Yb4SiTe2 (I-42d), (103) surface by DFT (r2SCAN) (remark: may be polar) => surface energy 0.7 J m-2
NiRhBi4 (P21/c), (100) surface, no spin by r2SCAN+rVV10 => surface energy 0.7 J m-2
Ta8C6N3 (P-31m), (2-1-14) surface by DFT (r2SCAN) => surface energy 1.5 J m-2
PbHf7O16 (P1), (100) surface by DFT (r2SCAN) (remark: may be polar) => surface energy 1.4 J m-2